r²SCAN + Landauer transport predicts that S substituting for Al at the (112)[1-10] symmetric tilt grain boundary in θ-CuAl2 (1.21 solute atoms per nm²) (remark: this method missed its lab check on pure metals' clean boundaries; may include another fault beside the boundary; a lower structure may exist; may not be converged) has a solute-induced increase in specific grain boundary resistance of 0.172 fΩ m², a specific resistance of 0.760 fΩ m², a mean reflection coefficient for electrons of 43.1 % and an area-normalised Landauer conductance, G/A of 0.5664 ×10¹⁵ S/m². RPBE//rev-vdW-DF2 predicts that Al(CH$_3$)ClF* → AlClF* + CH$_3$* on Al-terminated Al$_3$Ta(110) (remark: this method puts whole depositions too far uphill) has a reaction energy for separately adsorbed reactants and products of 0.61 eV. LDA on r²SCAN+rVV10 geometries gives the short-circuited W/o-ZrO$_2$/W heterostructure (polar Pca2_1 phase, all layers (111)-oriented) (single-domain ferroelectric 6 cation planes thick, misfit taken up by straining bcc W, abrupt interfaces, taking P = 0 for cubic fluorite) (remark: the same calculation in r2SCAN+rVV10 missed its lab check; the electrode is strained by up to 7.2%; includes any change in the interface's bonding) a Δφ$_{Bn}$ on switching P from pointing toward the electrode to pointing away from it of -0.16 eV. PBE0-D3(BJ)//ωB97X-D3(BJ) predicts that the PF$_3$⁻ + O dissociation channel of electron attachment to an isolated POF$_3$ molecule (remark: not checked against measurements) has a thermodynamic threshold (T = 0 K) of 5.68 eV. RPBE//rev-vdW-DF2 gives an adlayer of atomic C on Rh(111) (1.01 nm² cell) (remark: the surface itself rearranges) an average formation energy per adsorbate at a coverage of 12.9 nm⁻², relative to gas-phase CH$_4$ and H$_2$ of 2.96 eV. B2GP-PLYP-D3(BJ)//ωB97X-D3(BJ) gives the WSCl$_2$ + Cl channel of gas-phase WSCl$_3$ dissociation (remark: not checked against measurements; a ground state's spin is unsure) a 0 K bond dissociation energy of 4.00 eV. r2SCAN gives planar-constrained hexagonal h-AlN with 16.7% of the cations replaced by Be and 16.7% by Hf (zero stress, one Al$_{32}$Be$_8$Hf$_8$N$_{48}$ special quasirandom structure (SQS)) (remark: not checked against measurements) an a lattice parameter of 3.310 Å and a c-axis lattice constant of 4.329 Å. HSE06-D3//r²SCAN+rVV10 predicts that atomic Cl adsorbed on amorphous Si3N4 with 4.3 F and 4.3 NH per nm² (areal density of adsorbates: 0.86 nm⁻²) (remark: not checked against measurements; one small patch, and a learned potential made the glass; the surface is metastable, as it has a lower form; a bond of the surface opens) has an adsorption energy E$_{ads}$ (negative = exothermic) of -1.90 eV and a binding energy relative to ½ Cl$_2$ (negative = more stable than ½ Cl$_2$) of -0.59 eV.